Calculated properties

low-density non-crystalline InGaZnO4 (mass density 5.24 g/cm³), O atom (of a hydroxyl; neighbours In at 2.07 Å (which has 6 O), In at 2.11 Å (6 O); H at 0.977 Å; 0.98 Å from the defect) at an O vacancy holding two H (charge +2; as one H on metal and a hydroxyl; the missing O was bonded to 2 Ga and 2 Zn; nearest metals Ga at 1.8 Å, Ga at 1.9 Å, Zn at 2.6 Å, Zn at 3.4 Å and Zn at 3.6 Å)
functional: LAK ΔSCF on r²SCAN geometries
remark: a learned potential made the glass; includes a lasting rearrangement of the glass; without the cell's charged background, about 0.2 eV higher per unit of positive charge
core-level O 1s binding-energy shift (relative to its element's mean in the defect-free film): 1.01 eV

(101) surface of α-cristobalite SiO2 with a single-silanol density of 4.9 nm⁻², O atom (in a molecule with no bond to the surface; bonded to H and C; donating an H bond to O) of intact adsorbed HCOOH, coverage 0.61 per nm²
functional: PBEsol ΔSCF on r²SCAN+rVV10 geometries
remark: not checked against measurements
core-level O 1s binding-energy shift (relative to O bonded to H and C in gaseous HCOOH): -0.87 eV